First-principles data

formula  symmetry  case  functional  remark  surface energy [J/m²]
Ni4CuAl3  P4/mmm  (110) surface, 10.2 Å film  LDA  doubtful: it includes the strain energy of another functional's geometry  2.0
Sc2BiSbO8  Cmmm  (010) surface, 10.4 Å film  LDA  doubtful: it includes the strain energy of another functional's geometry  0.8
Co2NiAl5 (100)  I4mm, no. 107  4.0 Å film  HSE06  doubtful: it includes the strain energy of another functional's geometry  1.6
MgNiIn (100)  Pnma, no. 62  8.5 Å film  HSE12s+SOC  doubtful: it includes the strain energy of another functional's geometry  1.1
YNb2O6 (010)  C2/m, no. 12  7.6 Å film  r2SCAN+D3(BJ)  -  1.1
magnesium orthogermanate (Mg2GeO4)  Pbam, no. 55  (010) surface, 18.0 Å film  rigid-ion Morse (force field)  -  1.6
CaBiO2I (100)  I4mm, no. 107  6.0 Å film  LDA  -  1.0
TiNi4 (110)  I4/m, no. 87  15.9 Å film  HSE06  doubtful: it includes the strain energy of another functional's geometry  2.3
Cd4ZnSSe4 (11-20)  R3m, no. 160  4.2 Å film  HISS  doubtful: it includes the strain energy of another functional's geometry  0.3
CrGeO4 (110)  I41md, no. 109  8.8 Å film  r2SCAN+rVV10  doubtful: it includes the strain energy of another functional's geometry  1.6
Zr2PtGe (010)  P21/m, no. 11  5.9 Å film  PET-OMat-S (machine-learned potential)  -  1.6
LaCrOSe2 (010)  C2/m, no. 12  3.9 Å film  MACE-MPA-0 (machine-learned potential)  -  0.4